Simulation summary

compound & space group & functional & result \\
\hline
TiVO4 & Imm2 & GGA-PBE & average volume per atom 11.4 Å³/atom \\
Fe1 Mg1 O2 & R-3m, rhombohedral & GGA-PBE & DOS near E$_{F}$ (about ±0.2 eV) 0.426 states/eV per atom; ⟨v$_{F}$⟩ 2.015 10⁵ m/s; spin polarization near E$_{F}$ -100 %; largest single-site spin moment (m$_{max}$) 3.553 Bohr magnetons \\